| compound | case | theory | remark | breaking Si-Cl bond distance at the TS [Å] | rigid-slab imaginary frequency at the first-order saddle point, given as a positive number [cm-1] | q_ads(TS), net Bader charge [e] | zero-point energy correction to the forward activation energy [eV] |
|---|---|---|---|---|---|---|---|
| reaction SiHCl3* → SiHCl2* + Cl* on Si-terminated C54-TiSi2(111) precovered with 3.9 (Cp) per nm² | slab area 1.82 × 10⁻¹⁴ cm² per cell | rev-vdW-DF2 | the layer has a lower arrangement that the search missed | 2.31 | 185 | -0.37 | -0.04 |